We ran r2SCAN on orthorhombic palladium monosilicide (Pnma) (MnP structure with b < a < c, under uniaxial tensile stress in the [001] direction) and found that its separation of the palladium–silicon neighbours most extended by the load at 12.5% applied tensile strain is 2.701 Å, its separation of the palladium–silicon neighbours most extended by the load at 15% applied tensile strain is 2.761 Å, its separation of the palladium–silicon neighbours most extended by the load at 17.5% applied tensile strain is 2.833 Å and its separation of the palladium–silicon neighbours most extended by the load at 20% applied tensile strain is 2.947 Å.